DFT results

- VTaC2 (P4/mmm): DFT-PBEsol N(E) within ~0.2 eV of EF 0.491 states/eV per atom, ⟨vF⟩ 5.310 10⁵ m/s, modulus of rigidity (Hill average) 228.8 GPa, VRH Young's modulus 557.0 GPa, C11 632.6 GPa, C12 235.4 GPa